Computed values

Ag4AlGa3Se4Te4 (C2) was studied in LDA (remark: doubtful: it includes the strain energy of another functional's geometry), where its enthalpy of mixing ΔH_mix from the I212121 end members AgAlSeTe and AgGaSeTe equals 0.478 meV per atom.

Within PET-OMat-S+D3(BJ) (machine-learned potential), a neutral P-on-Ga antisite (site 2 of 4) in Ga4Al2N3P3 (P3m1) (36-atom cell, from the pure elements) is found to have a defect formation energy of 0.80 eV.